First-principles data

r2SCAN+U gives angelellite (Fe4O3(AsO4)2) (space group P-1) a distance to the next valence band of its spin of 0.00 eV.